compound	symmetry	system	method	calculated smallest valence-to-conduction band gap at the same k-point [eV]
ZnCdTe$_2$	P$\bar{4}$m2, tetragonal	+3% strain along [110], no Poisson relaxation	RS-DDH	1.392